Simulation summary

[PBE] LaTe (space group Pm-3m), (221) surface: specific surface energy = 0.64 J m⁻²
[r²SCAN] Pt₃LiP (space group No. 189), (20-21) face: specific surface energy = 1.19 J m⁻²
[r²SCAN] AuAc₂Si (space group No. 38), (111) face: specific surface energy = 0.75 J m⁻²
[r²SCAN] Ga₃Nb₂Zr₃B (space group No. 193), (10-10) face: specific surface energy = 1.85 J m⁻²
[r2SCAN+rVV10] ZrVSe (space group I4/mmm), (001) surface: specific surface energy = 1.24 J m⁻²
[PBE] Ac2Ir5B4 (space group Fmmm), (010) surface: specific surface energy = 1.41 J m⁻²
[r2SCAN+rVV10] SnIn₃Br₅ (space group No. 2), (001) face: specific surface energy = 0.16 J m⁻²
[r2SCAN+rVV10] Zn₄LiPo₅ (space group No. 82), (101) face: specific surface energy = 0.31 J m⁻²
[r2SCAN+rVV10] AlCaGeH (space group No. 156), (01-12) face (remark: may be polar): specific surface energy = 1.05 J m⁻²
[PBE] PtK (space group No. 63), (110) face: specific surface energy = 0.28 J m⁻²
[r²SCAN] molybdenum phosphide (space group No. 187), (20-21) face: specific surface energy = 2.26 J m⁻²
[r²SCAN] La3CuBeS6 (space group P63), (10-11) surface: specific surface energy = 0.54 J m⁻²
[PBE] AuLa (space group No. 221), (100) face (remark: perhaps lowered by a distortion): specific surface energy = 0.94 J m⁻²
[r²SCAN] Li2La3Rh7 (space group R-3m), (10-14) surface: specific surface energy = 1.42 J m⁻²
[r²SCAN] Al₂Pt₅Zr (space group No. 123), (113) face: specific surface energy = 1.59 J m⁻²
[r²SCAN] Al₄Co₂Ca₄Si₉ (space group No. 164), (01-13) face, non-spin-polarized: specific surface energy = 1.12 J m⁻²
[r2SCAN+rVV10] CoKS₂ (space group No. 166), (11-23) face, non-spin-polarized (remark: may be polar): specific surface energy = 0.78 J m⁻²
[r²SCAN] Ni₁₂SrB₆ (space group No. 166), (02-21) face, non-spin-polarized: specific surface energy = 2.05 J m⁻²
[PBE] Heusler SnZrCo₂ (space group No. 225), (110) face: specific surface energy = 1.61 J m⁻²
[r²SCAN] TiRhAs (space group Pnma), (112) surface: specific surface energy = 1.61 J m⁻²
[r²SCAN] A15 Mo3Sn (space group Pm-3n), (110) surface: specific surface energy = 2.35 J m⁻²
[r2SCAN+rVV10] AcN (space group P63mc), (0001) surface (remark: may be polar): specific surface energy = 0.92 J m⁻²
[r²SCAN] Pt₃Hf (space group No. 194), (10-12) face: specific surface energy = 2.18 J m⁻²
[r²SCAN] HgAg (space group No. 164), (0001) face: specific surface energy = 0.27 J m⁻²
[PBE] inverse perovskite SnSr₃O, (211) face: specific surface energy = 0.68 J m⁻²
[r²SCAN] Th₂N₂S (space group No. 164), (01-11) face: specific surface energy = 0.89 J m⁻²
[r2SCAN+rVV10] AlPtThGe₂ (space group No. 107), (100) face: specific surface energy = 1.16 J m⁻²
[r²SCAN] NbTiB₂S₂ (space group No. 156), (0001) face: specific surface energy = 0.06 J m⁻²
[r²SCAN] β-lead fluoride, (211) face: specific surface energy = 0.36 J m⁻²
[r2SCAN+rVV10] ZrIn3 (space group I4/mmm), (001) surface: specific surface energy = 1.12 J m⁻²
[r²SCAN] Pd2ZrAl (space group P63/mmc), (10-13) surface: specific surface energy = 1.77 J m⁻²
[r²SCAN] Pt₃Er₅ (space group No. 140), (411) face: specific surface energy = 1.01 J m⁻²